Calculated properties

Task: estimate the r2SCAN+D3(BJ) result for a 2D sheet of TiS2 (titanium disulphide) (space group R3m) (3 layers) (remark: doubtful).
Answer: ionisation energy 6.43 eV

Task: estimate the r2SCAN result for InPd2SiSr (space group P4/nmm).
Answer: density of states within about 0.2 eV of the Fermi energy 0.547 states/eV per atom